Simulation summary

We ran r2SCAN on SrAl2Si2 (#194) and found that its formation enthalpy is -0.34 eV atom⁻¹.